DFT results

[scalar-relativistic MP2] an isolated pair of neutral He and Ru atoms, lowest electronic state found, relative to the separate atoms (remark: not checked against measurements): two-body interaction energy at 0.8 Å separation = 40.34 eV, two-body interaction energy at 0.9 Å separation = 24.63 eV, two-body interaction energy at 1 Å separation = 15.06 eV, two-body interaction energy at 1.1 Å separation = 9.173 eV, two-body interaction energy at 1.2 Å separation = 5.555 eV, two-body interaction energy at 1.3 Å separation = 3.417 eV